Within r²SCAN, a vacancy of N in Si2N2O in Cmc21 (charge +1, atom: N with 3 Si at 1.70 to 1.75 Å, 2.7 Å from the defect) (remark: the vacancy's electrons may be shared out unevenly) is found to have a Bader charge of N (ground state) of -2.29 e and a change in the Bader charge of N (from the perfect crystal) of 0.02 e.